DFT results

r2SCAN meta-GGA gives GdCu4Ga (space group F-43m) an average volume per atom of 14.8 Å^3/atom. DFT (PBEsol) predicts that MgZrAg (space group P4/nmm) has a bulk elastic modulus of 74 GPa.